At the r2SCAN level, GaAg3 (space group P-6m2) (lattice parameters set to AuAg3 values) shows a resistivity from phonons at 300 K (in the basal plane) of 7.844 μΩ cm, a resistivity from phonons at 300 K (along c) of 6.510 μΩ cm, an electron-phonon coupling constant λ of 0.429 and an electrons' mean free path at 300 K of 16.50 nm.
At the r2SCAN level, Ba2NI (space group R-3m) shows a lattice constant a of 4.206 Å, a lattice constant c of 24.98 Å, a density of 5.409 g/cm³ and a mean distance to the nearest neighbour of 3.030 Å.
According to PBEsol, TaTiW2 (space group P2/m) has a volume of 16.1 Å³/atom.
At the LDA level, BaTa2O6 (space group P4/mmm) (lattice parameters set to SrTa2O6 values) shows a lowest optical phonon at the zone centre (negative if imaginary) of 73.46 cm⁻¹.
At the r²SCAN+D3(BJ) level, BiSeCl (space group Pmmn) shows a formation energy of -0.75 eV/atom.
According to r2SCAN, La4Ag3Zn (space group P4/mmm) (at 8 GPa) has a change in volume of -11.14 %.
According to PBEsol, Cs3F2Br (space group P-3m1) (remark: without LO-TO splitting) has a highest zone-center phonon of 197 cm-1.
At the r2SCAN level, TaZrMoP3 (space group R3) shows a volume of 16.2 Å³/atom.
According to PET-MAD-S 1.6+D3(BJ) (machine-learned potential), Sn2SSe3 (space group C2/m) has a bulk modulus of 34 GPa.
According to LDA+SOC, Nb3WMo4 (space group P4/mmm) has a density of states within about 0.2 eV of the Fermi level of 0.555 states/eV per atom.
According to r2SCAN, Fe3Ni3SbAs2 (space group P-62m) (remark: not the ground state) has a magnetic moment of 0.95 μB/atom.
At the PBEsol level, CaYIr2Al (space group C2) shows a volume of 19.8 Å³/atom.
According to r2SCAN, Ba2CaSeO6 (space group Fm-3m) (on the lattice of Ba2SrSeO6) has a calculated smallest direct gap of 2.602 eV.
At the HSE06 level, Y2C3N6 (space group C2/m) shows a shortest distance from C to its first shell of neighbours of 1.203 Å and a longest distance from C to its first shell of neighbours of 1.237 Å.
At the PBEsol level, GaAl3AsSb3 (space group R3m) (remark: without LO-TO splitting) shows a highest zone-center phonon of 351 cm-1.
According to HSE06+D3(BJ), C2F6S (space group P21/m) (at 1 GPa) has a volume of 13.1 Å³/atom.